DFT results

Crystal; Method; Remark; E_seg relative to the same defect in bulk CuAl2 (negative = bound) [eV]
diffusion of the interstitial H along the (112)[1-10] symmetric tilt grain boundary in θ-CuAl2; r²SCAN; not checked against measurements; -0.13